DFT results

Task: estimate the HSE06 + SOC result for electrons in InTa(PO4)2 in C2/m.
Answer: S at carrier concentration 1e+18 cm⁻³ and T = 900 K -745 uV/K, S at carrier concentration 1e+19 cm⁻³ and T = 900 K -546 uV/K, S at carrier concentration 1e+20 cm⁻³ and T = 900 K -349 uV/K and S at carrier concentration 1e+21 cm⁻³ and T = 900 K -155 uV/K